Computed values

Task: estimate the r²SCAN result for half-Heusler BiNiSc.
Answer: total magnetic moment per atom 0.00 Bohr magnetons per atom

Q: What does PBEsol+DMFT at 600 K with a fixed double counting, paramagnetic give for Cr3Mo2Si (space group P63/mmc) (double counting: fixed, kelvin: 600)?
A: The calculated paramagnetic-phase band gap from dynamical mean-field theory is 0.0 eV, the DFT+DMFT mass enhancement factor is 1.2, the linear specific-heat coefficient γ (DMFT, per f.u.) is 16.1 mJ/(mol K²), the largest long-lived local moment along one axis in paramagnetic DMFT is 0.2 μ_B and the largest instantaneous local magnetic moment along one axis from DMFT is 1.93 μ_B.

Q: What does HSE give for GaPbRbO4 (space group I-4)?
A: The enthalpy of formation is -1.29 eV per atom.

Q: What does r2SCAN+U give for Mn2S3O12 (space group P212121)?
A: The enthalpy of formation is -1.65 eV per atom.
Experiment gives Mn2S3O12 (phase not stated) a formation enthalpy of -666.9 kcal/mol (298 K).

Task: estimate the r²SCAN result for CrMg3N4 (space group I-42m).
Answer: V/N 12.0 Å^3/atom

Task: estimate the r2SCAN+rVV10 result for GeAsH (space group P3m1).
Answer: ρ 4.07 g/cm³ and cohesive energy (E_coh) 3.09 eV per atom

Q: What does r²SCAN give for LiTlO2 (space group Pmc21)?
A: The V/N is 13.5 Å^3/atom.

Task: estimate the r2SCAN+rVV10 result for RbSbTe2 (space group P63/mmc).
Answer: V/N 36.8 Å^3/atom